DFT results

Formula & Space group & Functional & Remark & Computed band gap [eV] \\
\hline
La2SnS4 & Cc & HSE06 with spin-orbit coupling & - & 2.06 \\
BiGa(BO3)2 & C2 & r2SCAN meta-GGA & - & 4.49 \\
Li₂Zn₃Mo₄N₈ & P3̄m1 & HSE06 hybrid DFT & - & 1.26 \\
tetragonal ZrOS & P4/nmm & DD-r2SCANH with spin-orbit coupling & - & 1.72 \\
Sr6N3HI2 & P-3m1 & DD-r2SCANH with spin-orbit coupling & - & 3.45 \\
NaPb2NdS4 & Cmmm & r2SCAN+rVV10 & 4f levels left out & 1.24 \\
FrLaO₂ & P3₁21 & HSE06 hybrid DFT & - & 3.28 \\
Li₃AlGeO₅ & C2/c & HSE06 hybrid DFT & - & 5.50 \\
Th₃Pd₄ & R3̄ & r2SCAN meta-GGA & - & 0.00 \\
Sr₄SbBr₅ & Immm & r2SCAN+rVV10 & - & 1.67 \\
Tc₂OsC & P3̄m1 & r2SCAN meta-GGA & - & 0.00 \\
ScNb2B6 & P6/mmm & DFT (PBEsol) & - & 0.00 \\